Simulation summary

formula & symmetry & method & mean Bader atomic volume of lanthanum [Å³] & mean Bader atomic volume of tin [Å³] & mean Bader atomic volume of arsenic [Å³] \\
\hline
La$_{3}$SnAs & No. 62 & r2SCAN+rVV10 & 27.1 & 44.4 & 34.0 \\